| formula | symmetry | system | theory | remark | isotropic ¹³C hyperfine coupling constant [MHz] | ¹³C anisotropic hyperfine parameter b (A∥ = a + 2b) [MHz] | N↑ − N↓ in the atom's Voronoi cell [electrons] | N_s↑ − N_s↓ in the atom's PAW sphere [electrons] | integrated p spin density inside the atomic PAW sphere [electrons] |
|---|---|---|---|---|---|---|---|---|---|
| 3C-SiC | #216 | gallium dopant on a silicon site (GaSi), 3C polytype, charge 0, spin 1/2, about C3v symmetry, nucleus: C with 4 Si at 1.89 to 1.90 Å, 2.97 Å from the atom with the most spin, mean of 3 alike | HSE | - | 7.51 | 6.11 | 0.054 | 0.002 | 0.033 |
| C | #227 | divacancy (VC–VC), charge -1, spin 1/2, about Cs symmetry, nucleus: C with 3 C at 1.50 Å, with the most spin, mean of 2 alike | HSE | may be spin-contaminated | 278 | 53.7 | 0.512 | 0.047 | 0.297 |